Within PBEsol, the (001) surface of Pt2Ni3Cu [P2/m] (6.2 Å film) is found to have a density of electronic states g(E) within roughly 0.2 eV on either side of the Fermi level of 2.268 states/eV per atom.

Ta2MoCN2 [Amm2] was studied in PBEsol, where its bulk elastic modulus equals 325 GPa.

Within PBEsol, a niobium phosphide(110) slab [I4_1md] (slab thickness = 3.5 Å) is found to have a surface energy σ of 2.42 J/m2.

A sheet of ZrSnSe2S2 [P2/m] (1 layer) was studied in MACE-MPA-0 (machine-learned potential) (remark: doubtful: it includes the strain energy of another functional's geometry), where its ΔHf equals -0.85 eV/atom.